Formula	Symmetry	Case	Method	Remark	Result
MgCd2STe2	P3m1	(11-20) surface, 11.0 Å film	HSEsol	-	ionization potential 6.07 eV
GaYGe	P3m1, No. 156	-	LDA	-	density of states within about 0.2 eV of the Fermi level 0.157 states/eV per atom; mean Fermi velocity 5.496 10⁵ m/s
AlFeMn<sub>7</sub>Ta<sub>3</sub>	P3m1, No. 156	neutral aluminum-on-tantalum antisite defect (next to 3 Al, 3 Fe, 9 Mn and 1 Ta), 36 atoms/cell	MS0	-	density of states within about 0.4 eV of the Fermi level 0.958 states/eV per atom; spin polarisation near the Fermi level 15.70 %; net spin moment of the cell 32.29 μB; largest spin moment on one atom 2.242 μB
TiZr<sub>2</sub>Te<sub>6</sub>	C2/m, No. 12	atomically thin sheet, 2-layer-thick film	r²SCAN+D3(BJ)	-	cleavage energy 0.41 J/m2
ordered Zr<sub>0.875</sub>Ti<sub>0.125</sub>N	P4/mmm, No. 123	neutral zirconium vacancy (site 2 of 3), 32 atoms/cell	r²SCAN+SOC	-	density of states within about 0.4 eV of the Fermi level 0.339 states/eV per atom
Ni<sub>2</sub>PdPtSi<sub>2</sub>	P4mm, No. 99	neutral silicon-on-platinum antisite defect, 24 atoms/cell	rVV10	-	density of states within about 0.4 eV of the Fermi level 0.321 states/eV per atom
AlCrSe<sub>3</sub>	Cmc2<sub>1</sub>, No. 36	-	rVV10	without LO-TO splitting	highest zone-center phonon 389 cm-1
Cu<sub>2</sub>RhSc	I4/mmm, No. 139	-	PBEsol	without LO-TO splitting	highest zone-center phonon 261 cm-1
Ga<sub>3</sub>Ag<sub>4</sub>MgSr<sub>2</sub>	P-4m2, No. 115	neutral magnesium-on-silver antisite defect (site 1 of 3), 30-atom supercell, elemental reference states	PET-OMat-S (machine-learned potential)	-	formation energy 0.01 eV
lacroixite (NaAlPO₄F)	-	-	HSE06	-	lattice constant a 6.441 Å; lattice constant b 8.230 Å; lattice constant c 6.914 Å
Bi<sub>2</sub>BaO<sub>6</sub>	P-31m, No. 162	(10-11) surface, film 11.1 angstroms in thickness	r2SCAN	-	electron affinity 5.46 eV
Pb<sub>2</sub>MgS<sub>3</sub>	P-3m1, No. 164	substitutional antimony impurity at the sulfur site (next to 3 Mg and 3 Pb), substitution level 1/12	HSE06	-	calculated widest gap near the Fermi level 0.798 eV; calculated gap between filled and empty levels 0.000 eV
Ti<sub>5</sub>P<sub>3</sub>	P6<sub>3</sub>/mcm, No. 193	neutral titanium-on-phosphorus antisite defect, P-rich limit, 32-atom supercell	HSE06	doubtful: it includes the strain energy of another functional's geometry	formation energy 5.72 eV
PbSr<sub>4</sub>S<sub>5</sub>	I4/mmm, No. 139	(100) surface, film 8.4 angstroms in thickness	r²SCAN+rVV10	-	ionization potential 4.46 eV
RbCl<sub>3</sub>	P-1, No. 2	(100) surface, film 11.0 angstroms in thickness	r2SCAN	-	electron affinity 4.57 eV
GaPtSi	F-43m, No. 216	substitutional lead impurity at the silicon site, substitution level 1/8	HSE06	-	density of states within about 0.4 eV of the Fermi level 0.270 states/eV per atom